r2SCAN+rVV10 predicts that Cu_i[0] in cubic potassium bismuthide [Fm-3m] (32-atom cell, K-rich growth conditions) (remark: doubtful: it includes the strain energy of another functional's geometry) has a formation energy of 1.99 eV. GGA-PBEsol predicts that Ta_Nb[0] (next to 4 Mo and 4 Nb) in TaNb2Mo3 [Pmma] (24-atom cell, chemical potentials of the pure elements) has a formation energy of -0.04 eV. GGA-PBEsol predicts that Mg_Pt[0] (next to 4 Al and 8 Pt) in MgPt6Al [P4/mmm] (32-atom cell, chemical potentials of the pure elements) has a formation energy of -0.80 eV. GGA-PBEsol gives a neutral S vacancy (next to 3 Cd and 1 Mg) in Mg3Cd3S4Te2 [Pm] (24-atom cell, from the pure elements) a formation energy of 2.84 eV. MACE-MPA-0 (machine-learned potential) gives O_i[0] in Mg2YPd3 [P4/mmm] (24-atom cell, chemical potentials of the pure elements) a formation energy of -3.88 eV. GGA-PBEsol gives Ge_Ir[0] in IrGeSe [P-1] (36-atom cell, chemical potentials of the pure elements) a formation energy of 2.60 eV. SOGGA gives v_Te[0] (site 1 of 5) in Sb4SeTe5 [Cm] (30-atom cell, chemical potentials of the pure elements) (remark: doubtful: it includes the strain energy of another functional's geometry) a formation energy of 1.54 eV. r²SCAN gives Ta_Na[0] (4-fold site) in sodium tantalate (NaTaO3) [Cmcm] (40-atom cell, chemical potentials of the pure elements) a formation energy of 4.61 eV.